Computed values

Task: estimate the r2SCAN meta-GGA result for Ta substituting for Nb (next to 1 As and 5 P) in Nb2AsP [Pc] (1 in 16) (remark: doubtful: it includes the strain energy of another functional's geometry).
Answer: energy of substitution 0.22 eV

Q: What does BLYP give for the (10-10) surface of Mg-Y-Zn compound MgYZn [P-62m] (19.3 Å film) (remark: doubtful: it includes the strain energy of another functional's geometry)?
A: The surface energy is 0.90 J m-2.